| crystal | system | theory | remark | barrier height from the separately adsorbed reactants [eV] |
|---|---|---|---|---|
| reaction Rh(EtCp)(chd)* + O* → Rh(EtCp)* + cyclo[CH(O)CHCH2CH2CHCH]* on Rh(211) precovered with 7.9 O per nm² | 1.78 nm² cell, chd: 1,3-cyclohexadiene | rev-vdW-DF2 | this method missed its lab check on clean surfaces' barriers; the layer rearranges into a higher form than its reference, and a lower one may exist; an adsorbate's ring lies on the surface, and has nearly left its metal; the barrier may be too high, as the path starts above the reactants' lowest state; the barrier may be too low, as DFT didn't follow the whole path; DFT didn't follow the whole path | 2.93 |